Task: estimate the DFT-r2SCAN result for an ultrathin sheet of stage-2 lithiated graphite (C12Li) (thickness 1 layer).
Answer: workfunction 3.33 eV

Q: What does DFT-PBEsol give for a (111)-oriented L12 MnPt3 surface (film 9.1 angstroms in thickness)?
A: The workfunction is 5.25 eV.

Task: estimate the DFT-PBE result for a (11-20)-oriented NiAs-type BiPt surface (film 6.5 angstroms in thickness).
Answer: workfunction 4.35 eV

Q: What does DFT-PBE give for an ultrathin sheet of Br4CoNi (space group C2/m) (thickness 1 layer)?
A: The workfunction is 5.58 eV.

Q: What does DFT-PBEsol give for a (100)-oriented low-temperature Ir2LaSi2 surface (film 8.3 angstroms in thickness)?
A: The workfunction is 4.11 eV.

Task: estimate the DFT-PBEsol result for a (110)-oriented In2LiRu surface (space group Fm-3m) (film 4.5 angstroms in thickness).
Answer: workfunction 3.97 eV

Task: estimate the DFT-r2SCAN result for the (110) surface of NbFeSb (space group F-43m) (6.2 Å film).
Answer: workfunction 4.14 eV

Q: What does DFT (LDA) give for the (100) surface of MnPBr (space group Pca21) (11.7 Å film) (remark: not the ground state)?
A: The workfunction is 6.17 eV.

Q: What does DFT-r2SCAN give for a (110)-oriented fcc Co surface (film 8.7 angstroms in thickness)?
A: The workfunction is 4.56 eV.
Experiment gives Co (fcc, Fm-3m) a work function of 5 eV.

Task: estimate the BLYP result for a (110)-oriented half-Heusler MnPtSb surface (film 4.4 angstroms in thickness).
Answer: workfunction 4.11 eV

Task: estimate the DFT (LDA) result for the (010) surface of CoNiGe2 (space group Pmc21) (11.9 Å film).
Answer: workfunction 4.48 eV

Q: What does DFT-PBEsol give for a (001)-oriented MoPt2 surface (space group Immm) (film 4.1 angstroms in thickness)?
A: The workfunction is 5.71 eV.

Q: What does DFT-HSE06 give for a (001) slab of AsCuS (~11 Å thick, outermost As replaced by Bi) (remark: doubtful: this k-mesh is coarse for a metal)?
A: The workfunction is 4.35 eV.

Q: What does DFT-PBE give for a (001) film of W (about 14 Å thick, with Ti for the outermost W)?
A: The workfunction is 3.49 eV.

Task: estimate the DFT-PBEsol result for a (11-20)-oriented CoMn surface (space group P-6m2) (film 4.9 angstroms in thickness) (remark: doubtful).
Answer: workfunction 4.56 eV

Task: estimate the optB86b-vdW result for the (11-20) surface of TiNbCN (space group R3m) (9.3 Å film).
Answer: workfunction 3.80 eV

Task: estimate the DFT-PBE result for the point defect F_C in a sheet of C (1 of 32 replaced) (remark: doubtful: the k-mesh, or the interpolation on it, may be too coarse).
Answer: workfunction 4.75 eV

Task: estimate the DFT (LDA) result for a (110)-oriented rock-salt NZr surface (film 8.0 angstroms in thickness).
Answer: workfunction 3.23 eV
When NZr (Fm-3m) is measured, the work function is 3.9 eV.

Task: estimate the DFT-PBE result for an ultrathin sheet of AsBiGeSe4 (remark: doubtful).
Answer: workfunction 4.94 eV

Task: estimate the DFT-PBE result for a (111)-oriented body-centered cubic K surface (film 21.4 angstroms in thickness).
Answer: workfunction 2.20 eV
As measured, K (bcc, Im-3m) has a work function of 2.24 eV.

Q: What does DFT-PBEsol give for a (110)-oriented LaTh3Zn2 surface (space group Fmm2) (film 7.3 angstroms in thickness)?
A: The workfunction is 3.23 eV.

Q: What does RPBE give for a (100)-oriented GeSi3Ti2 surface (space group C2) (film 8.4 angstroms in thickness)?
A: The workfunction is 3.90 eV.

Task: estimate the DFT-PBEsol result for an ultrathin sheet of STa2Te3.
Answer: workfunction 5.03 eV

Task: estimate the RPBE result for a (110)-oriented monoclinic CoGe surface (film 10.7 angstroms in thickness).
Answer: workfunction 4.45 eV